First-principles data

Formula	Functional	Remark	Energy change of the surface reaction, each species adsorbed on its own [eV]
cyclo[C(C(C)(CH3))CHCHC(CH)CHCH]_ad → cyclo[C(C(C)(CH3))CHCHC(C)CHCH]_ad + H_ad on the (10-11) surface of Ru	r2SCAN+rVV10//rev-vdW-DF2	not checked against measurements	-0.23
SiHCl(ads) → SiCl(ads) + H(ads) on the Mo(321) surface	r2SCAN+rVV10//rev-vdW-DF2	not checked against measurements	-0.54